According to PBEsol on r2SCAN+rVV10 geometries, an unsupported 6-cation-layer HfO₂ (001) slab cleaved from the antipolar Pbca phase (indexed on a 10.0 × 5.2 × 5.0 Å cell, bare, doped with 2 N for O and 1 O vacancy per 52 Å² cell, dopants in the second cation layer) (remark: the same calculation in r2SCAN+rVV10 missed its lab check; includes a move of the O vacancy to the surface; includes a rearrangement of a face with the dopants in the middle) has an energy of segregation from the center of the slab (negative if exothermic) of -0.563 eV per N.